Simulation summary

formula & space group & system & measured & method & remark & magnetic moment [μ_B/atom] \\
\hline
VSnO4 & Cmmm & - & - & mBEEF & - & 0.17 \\
AgMnO2 & P2/c & - & - & DFT (PBEsol) & - & 0.00 \\
Ti₂Ge₂O₇ & C2/m & - & - & AM05 & - & 0.03 \\
AlCu₂Mn & Fm-3m & on the lattice of MnNi2Al & unstrained AlCu2Mn (Heusler, Fm-3m): saturation moment per atom = 1.03 μB (0 K) & AM05 & - & 0.84 \\
NiFe₄Cr & F-43m & - & - & r2SCAN+rVV10 & - & 2.54 \\
FeC₂N₂S₂ & C2/m & -1.5% uniaxial strain along [100] & - & hybrid DFT (HSE06) & not the ground state & 0.57 \\
Al₃MnTiHf₂ & P6mm & +1% uniaxial strain along [11-20] & - & DFT (PBEsol) & - & 0.16 \\
MnNi2 & Fd-3m & - & - & DFT (r2SCAN) & not the ground state & 1.74 \\
InGd₂ & P6₃/mmc & - & - & PBEsol+U+SOC & - & 5.05 \\
FeAl (iron monoaluminide) & Imma & +2% biaxial strain in the (001) plane & - & MS-PBEl & doubtful: it relaxed to a cell whose proportions differ from the given one's by over 8% & 1.00 \\
FeScO₃ & Amm2 & - & - & DFT (r2SCAN) & not the ground state & 1.00 \\
L12 Pd₃Cr & - & -1.5% uniaxial strain along [001] & - & r2SCAN+rVV10 & - & 0.00 \\